compound  system  method  remark  on-site force constant of H along the softest direction [eV/Å²]  on-site force constant of H along the intermediate principal axis [eV/Å²]  on-site force constant of H along the stiffest direction [eV/Å²]
4H-SiC  H_{C} defect, 4H, C k site, -1 charge state, off-center H  DFT (r2SCAN)  rough, as a distortion around the defect is nearly unstable  2.7  2.9  12.8
AlSb  H_{Sb} defect, uncharged defect, hydrogen relaxed away from the ideal site, effectively an interstitial with an adjacent vacancy  DFT-PBEsol  rough, as an atom is too loosely held to be harmonic  0.6  0.7  10.2